DFT results

Within harmonic transition-state theory on RPBE//rev-vdW-DF2, NHN* dissociation to NH* + N* at the (10-11) surface of ruthenium is found to have a log₁₀ of the forward rate constant k_f (s⁻¹) at 200 °C of 8.4, a log₁₀ of the forward rate constant k_f (s⁻¹) at 300 °C of 9.3, a log₁₀ of the forward rate constant k_f (s⁻¹) at 400 °C of 9.9 and a log10 of the site-normalized backward rate constant in s⁻¹ at unit coverages, 300 °C of -5.5.
Within harmonic transition-state theory on rev-vdW-DF2, the surface step MoO2Br2* + B* → MoO2Br* + BBr* on the (111) face of molybdenum (remark: this method missed its lab check on barriers; only an estimate, as no saddle converged; a reactant or product has no intact minimum) is found to have a log10 of the forward reaction rate per site in s⁻¹ at unit coverages and 200 °C of 2.8, a log10 of the forward reaction rate per site in s⁻¹ at unit coverages and 300 °C of 4.4 and a log10 of the forward reaction rate per site in s⁻¹ at unit coverages and 400 °C of 5.6.